{"formula": "Zr4AuN2", "sg": "Cmcm", "xc": "r²SCAN", "n(Zr 4d) per atom summed over filled states": 2.8, "band center ε_4d − EF of occupied Zr states [eV]": -2.52, "n(Au 5d) per atom summed over filled states": 9.4, "band center ε_5d − EF of occupied Au states [eV]": -5.51, "n(N 2p) per atom summed over filled states": 4.1, "band center ε_2p − EF of occupied N states [eV]": -4.70}
{"formula": "Rh2FeSc", "sg": "Fm-3m", "xc": "r²SCAN", "nearest-neighbour bond length d(Fe–Rh) [Å]": 2.68, "nearest-neighbour bond length d(Sc–Rh) [Å]": 2.68}
{"formula": "Au4Cs8Br3Cl", "sg": "R-3m", "xc": "r²SCAN+rVV10", "cell volume per atom [Å³ per atom]": 45.7}
{"formula": "Sr4Zn3In", "sg": "I4/mmm", "xc": "r²SCAN", "λ at the reflectance dip [nm]": 740, "reflectivity at the dip [%]": 57}
{"formula": "In3ZnLa", "sg": "I-4m2", "xc": "r²SCAN", "n(La 5d) per atom summed over filled states": 2.1, "band center ε_5d − EF of occupied La states [eV]": -2.26, "n(La 4f) per atom summed over filled states": 0.2, "band center ε_4f − EF of occupied La states [eV]": -1.25, "n(Zn 3d) per atom summed over filled states": 10, "band center ε_3d − EF of occupied Zn states [eV]": -7.82}
{"formula": "Pt2Ni5Co5", "sg": "C2/m", "xc": "r²SCAN", "ωp [eV]": 5.54, "√⟨v_F²⟩ [×10⁵ m/s]": 4.68, "λ × ρ0 [×10⁻¹⁶ Ω m²]": 9.77, "minimum plasma frequency [eV]": 5.26, "max. plasma freq. [eV]": 5.88, "electrical resistivity times electron mean free path (ρ·λ) for transport along the best axis [×10⁻¹⁶ Ω m²]": 8.76}
{"formula": "Rh4FeTi5", "sg": "P4/mmm", "xc": "r²SCAN", "bulk resistivity times mean free path along the axis where the product is largest [×10⁻¹⁶ Ω m²]": 14.0, "transport spin polarization Pt [%]": 32}
{"formula": "MgFe4P4O16", "sg": "P-1", "xc": "HSE06", "computed VBM–CBM gap [eV]": 2.46}
{"formula": "BiSn2In", "sg": "Pmmn", "xc": "r²SCAN+rVV10", "CIELAB lightness L*": 93, "a* (CIELAB colour)": 0.00, "b*": -1, "CIELAB chroma C*": 1}
{"formula": "GaInCoO4", "sg": "Imma", "xc": "r²SCAN+U", "mean Bader charge on cobalt atoms [e]": 1.38, "mean Bader charge on indium atoms [e]": 1.96, "mean Bader charge on gallium atoms [e]": 1.93, "mean Bader charge on oxygen atoms [e]": -1.32}
{"formula": "SnGaPt2Ba", "sg": "P4/nmm", "case": "recoil-free γ-ray resonance absorption by tin-119", "xc": "r²SCAN", "tin isomer shift referenced to SnO2 or CaSnO3 [mm/s]": 1.80, "nuclear quadrupole splitting of Sn [mm/s]": -0.01, "Vzz(Sn) [×10²¹ V/m²]": 0.168, "asymmetry parameter of the electric field gradient at Sn": 0.00}
{"formula": "NaCsGeF6", "sg": "Pbcm", "xc": "r²SCAN", "Vzz(Cs) [×10²¹ V/m²]": 2.28, "asymmetry parameter of the electric field gradient at Cs": 0.96, "unsigned quadrupole coupling constant (QCC) of Cs [MHz]": 0.189, "highest Cs NQR frequency [MHz]": 0.036, "Vzz(Na) [×10²¹ V/m²]": 0.32, "asymmetry parameter of the electric field gradient at Na": 0.94}
{"formula": "OsCa2O6", "sg": "P42/mnm", "xc": "r²SCAN", "energy separation ΔE to the next valence band [eV]": 0.09}
{"formula": "K2Rb2F5", "sg": "Cmce", "xc": "r²SCAN", "cell volume per atom [Å³ per atom]": 19.3}
{"formula": "Ga3CuLa2", "sg": "Pmm2", "xc": "r²SCAN", "ωp [eV]": 2.91, "√⟨v_F²⟩ [×10⁵ m/s]": 3.00, "λ × ρ0 [×10⁻¹⁶ Ω m²]": 19.0, "minimum plasma frequency [eV]": 2.47, "max. plasma freq. [eV]": 3.30, "electrical resistivity times electron mean free path (ρ·λ) for transport along the best axis [×10⁻¹⁶ Ω m²]": 15.6}
{"formula": "ZnCoCl4", "sg": "C2221", "xc": "r²SCAN+U+rVV10", "electron density-of-states effective mass [m₀]": 6.2, "effective conduction band density of states (300 K) [cm⁻³]": 3.9e+20, "energy of the next same-spin conduction band above the lowest conduction band [eV]": 0.04, "effective mass of holes [m₀]": 6.1, "mh* (DOS) [m₀]": 7.5, "NV (300 K) [cm⁻³]": 5.1e+20}
{"formula": "ReTiCa2O6", "sg": "P21/m", "xc": "r²SCAN+U", "cell volume per atom [Å³ per atom]": 11.4}
{"formula": "AgMg4Sc", "sg": "P4/mmm", "xc": "r²SCAN", "remark": "metallic, and in good metals electrons carry most of the heat", "B/G": 1.81, "longitudinal sound velocity vL [km s⁻¹]": 5.14, "speed of sound (transverse waves) [km s⁻¹]": 2.90, "mean sound velocity vm [km s⁻¹]": 3.23, "Debye temp. [K]": 347, "amorphous limit of the lattice thermal conductivity [W/mK]": 0.79}
{"formula": "Ga12InY4", "sg": "Im-3m", "xc": "r²SCAN", "optical reflectivity R at 450 nm [%]": 66, "optical reflectivity R at 550 nm [%]": 71, "optical reflectivity R at 633 nm [%]": 71, "optical reflectivity R at 650 nm [%]": 70}
{"formula": "Zn2Cu2Ca3Si4", "sg": "Immm", "xc": "r²SCAN", "DOS at the Fermi level [per eV per atom]": 0.30}
{"formula": "Pd2IrZr3", "sg": "Cmmm", "xc": "r²SCAN", "ωp [eV]": 4.47, "√⟨v_F²⟩ [×10⁵ m/s]": 3.93, "λ × ρ0 [×10⁻¹⁶ Ω m²]": 10.5, "minimum plasma frequency [eV]": 3.27, "max. plasma freq. [eV]": 5.34, "electrical resistivity times electron mean free path (ρ·λ) for transport along the best axis [×10⁻¹⁶ Ω m²]": 7.80}
{"formula": "Ga2HgTeS3", "sg": "P1", "xc": "r²SCAN+rVV10", "computed Eg (direct) [eV]": 1.59, "computed Eg^SOC [eV]": 1.54}
{"formula": "TiRbCsBr6", "sg": "P312", "xc": "r²SCAN", "non-SOC r2SCAN band gap [eV]": 1.99}
{"formula": "InHfTaO6", "sg": "P-31c", "xc": "r²SCAN", "E_hull [meV per atom]": 98, "cohesive energy of the solid [eV/atom]": 6.68, "density ρ [g/cm³]": 8.53, "formation energy E_f calculated with spin–orbit coupling (SOC) [eV/atom]": -2.920}
{"formula": "GaPt2Mg3Y3", "sg": "P-62m", "xc": "r²SCAN", "nearest-neighbour bond length d(Mg–Ga) [Å]": 2.76, "nearest-neighbour bond length d(Mg–Pt) [Å]": 2.83, "nearest-neighbour bond length d(Y–Pt) [Å]": 3.02}
{"formula": "CsKOHI", "sg": "P21/m", "xc": "r²SCAN+rVV10", "E_hull [meV per atom]": 40, "cohesive energy of the solid [eV/atom]": 3.24, "density ρ [g/cm³]": 3.60, "formation energy E_f calculated with spin–orbit coupling (SOC) [eV/atom]": -1.564}
{"formula": "NiIr2", "sg": "P-3m1", "xc": "r²SCAN", "largest magnetic moment from the spin density integrated over an atomic sphere [μB]": 0.64}
{"formula": "C7H6AgN5", "sg": "P21/c", "xc": "r²SCAN+rVV10", "mean Bader charge on silver atoms [e]": 0.58, "mean Bader charge on carbon atoms [e]": 0.20, "mean Bader charge on nitrogen atoms [e]": -0.62, "mean Bader charge on hydrogen atoms [e]": 0.19}
{"formula": "InAuPtTe3", "sg": "Cmcm", "xc": "HSE06", "computed VBM–CBM gap [eV]": 0.00}
{"formula": "In6TiZr5", "sg": "Immm", "xc": "r²SCAN", "mean atoms-in-molecules (AIM) basin volume for Zr [Å^3]": 18.3, "mean atoms-in-molecules (AIM) basin volume for Ti [Å^3]": 14.7, "mean atoms-in-molecules (AIM) basin volume for In [Å^3]": 25.3}
{"formula": "CuScS2", "sg": "C2/m", "xc": "r²SCAN", "me* [m₀]": 1.10}
{"formula": "KRb3Sb2O5", "sg": "Cm", "xc": "r²SCAN", "effective mass of holes at 11° to the c-axis [m₀]": 3.8, "hole effective mass at 11° from the a* axis [m₀]": 10, "mh* along b [m₀]": 11}